Calculated properties

Crystal  Symmetry  System  Theory  Remark  Maximum zone-center phonon frequency (no LO-TO splitting) [cm^-1]
BaCaSb  P4/nmm  -  PET-MAD-S 1.6 (machine-learned potential)  without LO-TO splitting  199
hexagonal GdPdGe  #189  -  MACE-MPA-0 (machine-learned potential)  without LO-TO splitting  168
rhombohedral Ti4IrNi3  #166  -  PET-OMat-S (machine-learned potential)  without LO-TO splitting  261
monoclinic Mo5Fe  #12  -  MACE-MPA-0 (machine-learned potential)  without LO-TO splitting  228
rhombohedral Nb6C3N  #146  -  PET-MAD-S 1.6 (machine-learned potential)  without LO-TO splitting  665
monoclinic ordered In0.6Ga0.4Sb  #5  -  SevenNet-l3i5 (machine-learned potential)  without LO-TO splitting  181
hexagonal ScCu2Al3  #191  -  GGA-PBEsol  without LO-TO splitting  518
SrZnSn  P-6m2  -  MACE-MPA-0 (machine-learned potential)  without LO-TO splitting  178
orthorhombic Y3NbO7  #62  on the lattice of La3NbO7  r²SCAN  without LO-TO splitting  855
orthorhombic BeHg2Te3  #36  -  PET-OMAD-S+D3(BJ) (machine-learned potential)  without LO-TO splitting  474
hexagonal ordered CuIn0.5Ga0.5O2  #187  -  r2SCAN+D3(BJ)-ATM  without LO-TO splitting  747
tetragonal SrLaRu2Si2  #99  -  HSE06  without LO-TO splitting  373